When C on the O site in monoclinic HfO$_2$ in P2$_1$/c (oxygen site having 3 hafnium neighbours, mean distance 2.08 Å, excess of spin-up over spin-down worth 1 μB at charge +5 and 0 μB at charge +4) is calculated with HISS (remark: it has rearranged away from the named sites; one charge is never the lowest (negative U); other motions may carry the capture; one vibration describes it poorly; such barriers missed their lab check, and real ones can be far lower), the Marcus electron-capture barrier, q = +5 is 0.21 eV.

When interstitial O in amorphous Ga-Zn oxide (Ga:Zn = 1:5) (at a site where it rests at charge 0 as a peroxide ion, with O bonded to Zn at 2.03 Å, Zn at 2.04 Å, and O bonded to Zn at 1.90 Å, Zn at 2.16 Å) is calculated with r²SCAN (remark: a learned potential made the glass; not checked against measurements, and a related check on crystals missed; the RPA puts such levels lower in energy; one site in one model), the transition level (2-/0) below E$_c$ is 1.15 eV.